Simulation summary

Compound	Space group	Functional	Result	observed
D022 Al₃Ti	-	DFT-PBEsol	crystal density 3.44 g/cc; N(EF) 0.42 per eV per atom	density = 3.3 g/cm³
CaZn2Al3	P6/mmm	DFT-r2SCAN	crystal density 3.73 g/cc; E_hull (compound itself excluded from the hull) 64 meV per atom; cohesive energy of the solid 2.85 eV per atom; N(EF) 0.43 per eV per atom	-
GeSbTe₂	R3̄m	DFT-r2SCAN	crystal density 6.53 g/cc; E_hull (compound itself excluded from the hull) 171 meV per atom; cohesive energy of the solid 2.67 eV per atom; N(EF) 0.72 per eV per atom	GeSbTe2 (amorphous): density = 5.84 g/cm³ (film, X-ray reflectometry)
Li2H	P-3m1	rev-vdW-DF2	crystal density 0.71 g/cc; E_hull (compound itself excluded from the hull) 48 meV per atom; N(EF) 0.18 per eV per atom	-
Y3InC	Pm-3m	DFT-r2SCAN	crystal density 5.50 g/cc; E_hull (compound itself excluded from the hull) -118 meV per atom; N(EF) 0.06 per eV per atom	-
KICl₂	Pa3̄	r²SCAN+rVV10	crystal density 3.08 g/cc; E_hull (compound itself excluded from the hull) 24 meV per atom; cohesive energy of the solid 2.53 eV per atom	-
KI	Cmcm	r²SCAN+rVV10	crystal density 3.42 g/cc; E_hull (compound itself excluded from the hull) 36 meV per atom; cohesive energy of the solid 2.85 eV per atom	KI (Fm-3m): cohesive energy = 2.7 eV per atom; KI (cubic, Fm-3m): density = 3.13 g/cm³ (specific gravity)
BaPtHgIn2	I4mm	r²SCAN+rVV10	crystal density 9.71 g/cc; cohesive energy of the solid 3.51 eV per atom; N(EF) 0.614 per eV per atom	-
InMg₂Li₂	I4/m	DFT-r2SCAN	crystal density 3.00 g/cc; E_hull (compound itself excluded from the hull) 36 meV per atom; N(EF) 0.27 per eV per atom	-
Te₂Cl	Cmcm	r²SCAN+D4	crystal density 5.06 g/cc; E_hull (compound itself excluded from the hull) 37 meV per atom	Te2Cl (Pnma): density = 5.08 g/cm³ (single crystal, X-ray)
YOI	P4/nmm	r²SCAN+rVV10	crystal density 5.44 g/cc; E_hull (compound itself excluded from the hull) -121 meV per atom; cohesive energy of the solid 5.93 eV per atom	-
BiSI	C2/m	r²SCAN+D3	crystal density 6.45 g/cc	BiSI (paraelectric phase I, Pnma): density = 6.75 g/cm³ (X-ray density)
ZnPd₃KS₂	R3̄m	DFT-PBE	crystal density 4.80 g/cc; E_hull (compound itself excluded from the hull) 122 meV per atom; cohesive energy of the solid 3.28 eV per atom; N(EF) 0.28 per eV per atom	-
Ag₂PdLi₂	R3̄m	DFT-r2SCAN	crystal density 7.24 g/cc; E_hull (compound itself excluded from the hull) 34 meV per atom	-
PdNa₂F	R3̄m	DFT-r2SCAN	crystal density 4.76 g/cc; E_hull (compound itself excluded from the hull) 107 meV per atom; N(EF) 0.14 per eV per atom	-
SnNiS₂Br₂	R3̄m	r²SCAN+rVV10	crystal density 4.77 g/cc; E_hull (compound itself excluded from the hull) 39 meV per atom; cohesive energy of the solid 3.52 eV per atom	-